bare anatase-phase TiO$_{2}$ (101) substrate, surface Ti atom (bonded to 5 O, and to Cl of the adsorbate; 0.7 Å below the adsorbate-free surface's top heavy atom; one of 3 alike) beside the adsorbed product of the step HfCl4 → HfCl3* + Cl*, adsorbate coverage of 0.86 per nm² by r²SCAN ΔSCF on r²SCAN+rVV10 geometries (remark: its lab check passed, but had no case like this; the product may have lower forms; less sure for a transition metal in a compound) => initial-state part of the Ti 2p3/2 shift (relative to the substrate's own line) -0.04 eV